Computed values

| Compound | Space group | Case | Functional | Remark | Result |
|---|---|---|---|---|---|
| ordered GaP0.75As0.25 | Amm2 | at p = 1.5 GPa | DFT-PBE | without LO-TO splitting | ω_max(Γ) 352 1/cm |
| hcp Cu | P63/mmc | +1.6% isotropic strain within the (0001) plane | PBE+D3(BJ) | doubtful | ⟨σ∥⟩ (tension positive) 5.219 GPa |
| InB7P5As3 | Cm | - | vdW-DF-C09 | - | average volume per atom 14.2 Å³ per atom |
| Au2NiAg | F-43m | - | DFT (LDA) | - | softest optical mode frequency at q = 0 (negative if unstable) 124.7 1/cm |
| YScIn2N4 | P2/m | uniaxial strain ∥ [100]: +1%, transverse dimensions constant | DFT-PBE | - | calculated Eg 1.74 eV |
| GeSi2N4 | R3m | - | DFT (LDA) | - | a-axis lattice constant 5.551 Å; lattice constant c 13.67 Å; crystal density 5.048 g/cm3; average nearest-neighbour interatomic distance 1.836 Å; shortest N–neighbor distance in the first coordination shell 1.785 Å; longest N–X distance (X = first-shell neighbor) 1.959 Å |
| CoNi3Si8 | Pm-3m | +1.5% isotropic strain within the (001) plane | DFT-PBEsol | doubtful | density of states N(E) averaged over approximately EF ± 0.4 eV 0.181 states/eV per atom |
| CoZn5O6 | P3m1 | - | DFT-PBEsol | - | a-axis lattice constant 3.223 Å; lattice constant c 15.70 Å; crystal density 5.668 g/cm3; average nearest-neighbour interatomic distance 1.965 Å |
| Mg4ZnO5 | I4/mmm | - | MACE-MPA-0 (machine-learned potential) | - | average volume per atom 9.8 Å³ per atom |
| SnReS4 | P3m1 | at p = 1.5 GPa | LDA (VWN) | - | magnetic moment per atom 0.11 μB/atom |
| Li2VSe2 | Fmm2 | - | DFT-PBEsol | - | crystal density 3.700 g/cm3; average nearest-neighbour interatomic distance 2.503 Å; a-axis lattice constant 8.124 Å; b lattice parameter 8.387 Å; lattice constant c 11.74 Å |
| ordered Mg0.5Zn0.5O | P3m1 | -3% isotropic strain within the (0001) plane | DFT-PBE | - | average volume per atom 12.0 Å³ per atom |